Calculated properties

Q: What does r²SCAN + spin-orbit coupling give for Ba(H₂PO₂)₂ (Ccce)?
A: The r2SCAN gap with the coupling is 5.57 eV.

Q: What does r²SCAN + spin-orbit coupling give for CH₃LaO₇S (P4₃)?
A: The r2SCAN gap with the coupling is 5.00 eV.

Q: What does r²SCAN + spin-orbit coupling give for C₁₅H₁₁AsOS₂ (Cc)?
A: The r2SCAN gap with the coupling is 2.65 eV.

Q: What does r²SCAN + spin-orbit coupling give for Na₂ZnPd₂O₆ (C2/m)?
A: The r2SCAN gap with the coupling is 1.70 eV.

Q: What does r²SCAN + spin-orbit coupling give for Y₂Zr₂S₇ (Imm2)?
A: The r2SCAN gap with the coupling is 0.15 eV.

Q: What does r²SCAN + spin-orbit coupling give for K2LiGaF6 (Fm-3m)?
A: The r2SCAN gap with the coupling is 7.58 eV.

Task: estimate the r²SCAN + spin-orbit coupling result for MgSb₂F₁₂ (C2).
Answer: r2SCAN gap with the coupling 5.42 eV

Q: What does r²SCAN + spin-orbit coupling give for Zr5Ti7O24 (Pc)?
A: The r2SCAN gap with the coupling is 3.58 eV.

Task: estimate the r²SCAN + spin-orbit coupling result for BaAg₈S₅ (P2₁/m).
Answer: r2SCAN gap with the coupling 0.84 eV

Q: What does r²SCAN + spin-orbit coupling give for rutile-type CaBr₂?
A: The r2SCAN gap with the coupling is 4.97 eV.

Q: What does r²SCAN + spin-orbit coupling give for La₄N₂Se₃ (C2/c)?
A: The r2SCAN gap with the coupling is 1.90 eV.

Q: What does r²SCAN + spin-orbit coupling give for Na₂InGaF₆ (R3)?
A: The r2SCAN gap with the coupling is 3.71 eV.

Task: estimate the r²SCAN + spin-orbit coupling result for CaMgTi₂O₆ (R3).
Answer: r2SCAN gap with the coupling 4.00 eV

Task: estimate the r²SCAN + spin-orbit coupling result for LiLaPaN3 (Cmcm).
Answer: r2SCAN gap with the coupling 1.11 eV

Task: estimate the r²SCAN + spin-orbit coupling result for CsRbK₂OBr₂ (I4mm).
Answer: r2SCAN gap with the coupling 1.52 eV

Task: estimate the r²SCAN + spin-orbit coupling result for Fr2TlAs (Amm2).
Answer: r2SCAN gap with the coupling 0.25 eV